DFT results

AgCo4MnSe8 [F-43m] by sX-LDA => net moment 0.29 μB per atom
UCs2S4 [I4/mmm] by DFT (PBEsol) => elastic constant C13 10.03 GPa, elastic constant C33 38.49 GPa, elastic constant C44 4.22 GPa, Poisson's ratio (Hill average) 0.309
Ni2PdPt2Mn5 [P4/mmm] by MS-B86bl => density of states within about 0.2 eV of the Fermi level 0.371 states/eV per atom, spin polarisation near the Fermi level -13.90 %, largest spin moment on one atom 3.945 μB
CoNbHfSi2 [C2/m], ε_biax = +3% in the (010) plane by r2SCAN meta-GGA => lattice constant a 9.912 Å, lattice constant b 3.704 Å, lattice constant c 9.466 Å, density 8.479 g/cm³, mean distance to the nearest neighbour 2.419 Å, shortest distance from Si to its first shell of neighbours 2.203 Å